Calculated properties

| compound | symmetry | system | theory | remark | result |
|---|---|---|---|---|---|
| WMoO₆ | P4cc | W-site Nb (Nb_W), 1 in 4 | optB88-vdW | doubtful: the moment doesn't fit the electron count, so bands are partly filled on this k-mesh | net spin magnetization integrated over the cell 0.513 μB; maximum spin magnetic moment on a single atom 0.071 μB |
| B2 FeCo(110) | Pm3̄m | 11.9 Å film | PET-OMat-S (machine-learned potential) | - | surface energy σ 2.31 J/m^2 |
| Cd₂SSe | R3m | Se-site Sb (Sb_Se), 14.3% Sb | PBEsol | doubtful: the moment doesn't fit the electron count, so bands are partly filled on this k-mesh | net spin magnetization integrated over the cell 0.779 μB; maximum spin magnetic moment on a single atom 0.137 μB |
| Ba₂ZrSnO₆ | Fm3̄m | Sn-site Nb (Nb_Sn), 1 in 4 | r2SCAN+D3(BJ)-ATM | - | net spin magnetization integrated over the cell 1 μB; maximum spin magnetic moment on a single atom 0.379 μB |